With DFT (r2SCAN), we obtain for LiSb3O8 (P21/c) an atomic volume of 11.1 Å³/atom.